Calculated properties

compound, case, method, remark, result
c-BN, "C–vacancy pair moving on the N sublattice, path: the lowest for long-range travel, charge 0", DFT-r2SCAN, not checked against measurements, "lowest principal component of the activation elastic dipole tensor, transition state minus the orientation average of the ground state (positive if the crystal expands) -11.5 eV; second-largest eigenvalue of the migration dipole tensor P_sad − ⟨Pgs⟩, ground state averaged over its orientations, positive sign for dilation 7.6 eV; max. principal value of the migration dipole tensor, transition state minus orientational average of the ground state (> 0 for expansion) 35.4 eV"
CHCO* fragmentation step giving CH* + CO* on an Rh(100) slab, -, harmonic transition-state theory on RPBE//rev-vdW-DF2, -, "decadic logarithm of the forward rate coefficient in s⁻¹ at 200 °C 10.0; decadic logarithm of the forward rate coefficient in s⁻¹ at 300 °C 10.5; decadic logarithm of the forward rate coefficient in s⁻¹ at 400 °C 10.8; log10 of the reverse rate constant in s⁻¹ at 300 °C, per site at unit coverages -0.9"
amorphous Ga-Zn oxide (Ga:Zn = 1:5), "O atom (bonded to 1 Ga and 3 Zn; 3.13 Å from the defect) at an O vacancy (charge 0; the missing O was bonded to 1 Ga and 2 Zn; nearest metals Ga at 1.5 Å, Zn at 1.5 Å, Zn at 2.2 Å, Zn at 3.2 Å and Zn at 3.6 Å)", DFT-r2SCAN, not checked against measurements; a learned potential made the glass; with the core hole its sign may differ, initial-state ΔBE(O 1s) vs. the O mean in the defect-free film 0.13 eV; defect-induced initial-state shift in the O 1s binding energy of the same atom -0.13 eV
"amorphous multicomponent oxide with In, Ga and Zn cations in a mole ratio of 2:1:3", "O atom (bonded to 2 In and 2 Zn; 2.38 Å from the defect) at an O vacancy holding two H (charge 0; as two H on metals; the missing O was bonded to 4 In; nearest metals In at 2.2 Å, In at 2.3 Å, In at 2.4 Å, In at 2.8 Å and Zn at 3.0 Å)", DFT-r2SCAN, such values missed their lab check; a learned potential made the glass, nuclear quadrupole coupling constant C_Q of ¹⁷O 2.50 MHz; EFG tensor asymmetry 0.55
the gas-phase silylation ReF6 + Si2Cl6 → Re(SiCl3)F5 + SiCl3F, -, PBE0-D3(BJ)//ωB97X-D3(BJ), not checked against measurements; strong spin-orbit coupling is left out, 298 K reaction enthalpy -62.9 kJ mol⁻¹
reaction Ti(N(CH3)2)3(Cp)* → Ti(N(CH3)2)3* + (Cp)* on Si-terminated C54-TiSi2(111) precovered with 2.8 (Cp) per nm², 1.82 nm² cell, rev-vdW-DF2, this method missed its lab check on clean surfaces' barriers; it binds differently on the clean surface, "TS energy shift, covered minus clean surface, gas-referenced 2.14 eV"
bare beta-Ga₂O₃ (010), "band of the rock of CH3 bonded to N (the 2nd highest in wavenumber of 3 such; one mode per cell) at the reacting site after the step SiMe3(NMe2) → SiMe3* + NMe2*, 1.4 nm² cell", rev-vdW-DF2, not checked against measurements; the product may have lower forms, IR band intensity per simulation cell (electric field along the surface normal) 0.1 km/mol
tetragonal Fe-doped PbTiO₃ with the Fe_Ti–V_O pair sitting at its 180° (110) domain wall, "with a and b clamped to SrTiO3, charge +1, defect at (0.5, 0.5, 0.5) and (0.5, 0.5, 0) of the non-polar parent's cell, one defect per 91 Å² of wall", PBEsol on r2SCAN+rVV10 geometries, not checked against measurements, total barrier to moving the same area of domain wall with no defect present 0.330 eV
amorphous InGaZnO4 with 6.9 OH per nm², "reaction O-H* + SnMe(NMe2)3 → O-SnMe(NMe2)2* + HNMe2 (first ligand exchange), 1.16 nm² cell", r2SCAN+rVV10, one patch of a glass that a learned potential made, "shift in the cell's dipole toward the vacuum after the step and purge of any gaseous product, referenced to the pre-step surface 0.22 e Å"
H-terminated Ge(100)-(2×1) (one H per dimer atom), "etch step (*Ge)2(*GeH)Ge(NH2) + H2O(g) → (*Ge)2Ge(NH2)(OH) + *GeH2 (H2O breaking the Ge-Ge dimer bond), 1.28 nm² cell", transition-state theory on r2SCAN+rVV10, this method missed its lab check on barriers, log10 of the reaction rate per free site in s⁻¹ from the gas phase at 1 Torr and 25 °C -11.8; log10 of the reaction rate per free site in s⁻¹ from the gas phase at 1 Torr and 250 °C -5.5; log10 of the reaction rate per free site in s⁻¹ from the gas phase at 1 Torr and 600 °C -2.0; log₁₀ of the surface reaction rate constant k (s⁻¹) from the adsorbed state at 25 °C -8.4; log₁₀ of the surface reaction rate constant k (s⁻¹) from the adsorbed state at 250 °C 0.6; log₁₀ of the surface reaction rate constant k (s⁻¹) from the adsorbed state at 600 °C 5.4
Si dangling bond back-bonded to three Si atoms near the HfSiO₄/Si(001) interface, "0.6 Å into the Si from interface 1, the upper (001) face of Si against HfSiO4, total charge 0, reaction: Si-H + H2O → Si-OH + H2", DFT-r2SCAN, one path at one site in one model; not checked against measurements, "initial-state energy relative to the isolated neutral passivated site and gas-phase H₂O -0.96 eV; energy of the transition state with respect to a lone neutral passivated site and a free H₂O molecule 1.09 eV; E_final − [E(isolated neutral passivated site) + E(H₂O, gas)] -0.33 eV"
polar orthorhombic (Pca21) Hf0.5Zr0.5O2 with La on 6.25% of the cation sites and P on 6.25% of the cation sites, "stress-free, one quasi-random Hf14Zr14La2P2O64 cell, uniform polarization reversal with the polar and spacer layers swapping roles", DFT-PBEsol, the same calculation in r2SCAN+rVV10 missed its lab check; the polar phase is strongly distorted; a more distorted form of the stress-free polar phase is lower; real films switch at far lower fields, "homogeneous-switching coercive field from the path's steepest slope, forward 33.4 MV/cm; Ec,int from the path's maximum slope, backward direction 27.1 MV/cm"